monoclinic potassium lithium bromide K₂Li₃Br₅ (C2/m), (010) face, 4.2 Å thick film by DFT-HSE06 => calculated band gap E_g 5.65 eV
KICl2 (C2/c) by DFT-HSE06 => calculated minimum vertical band gap 3.454 eV